Task: estimate the PBEsol0 result for MgZn₂Te₃ [Cm] (ε_[100] = +1%, uniaxial).
Answer: calculated minimum vertical band gap 2.710 eV